DFT results

Formula  Symmetry  System  Theory  Mean density of states in a window of roughly ±0.4 eV centred on E_F [states/eV per atom]
LiNiH₃  R3̄m  -  HSEsol  0.112
Ta5NbC6  P-3m1  neutral B interstitial, 48-atom cell  HSE  0.252
Mo₃RuC₂N₂  P3̄m1  tin at the molybdenum position (Sn_Mo) (next to 3 C and 3 N), 1/12 substitution  GGA-PBEsol  0.584
Ru₄Pd₂Ni₂Si₇Ge  Cm  -  GAM  0.345